Ag(111) on top of hexagonal MoS2(0001) by r2SCAN+rVV10 with HSE06 band edges (remark: this method failed a lab check: a barrier's change between two metals on one substrate) -> electron barrier 0.380 eV, hole barrier 1.07 eV
Sr4P2O(001) with a WN(0001) overlayer by r2SCAN+rVV10 (remark: this method failed a lab check: work of separation) -> work of separation 2.34 J/m²
Mg2ZnSe2S [Cmc21] by r²SCAN -> energy of formation -1.30 eV per atom
Ag2MoO4(111)/SrGa2Te4(010) heterojunction by r2SCAN+rVV10 with HSE06 band edges -> valence offset (film less substrate) -1.01 eV, conduction offset (film less substrate) 1.64 eV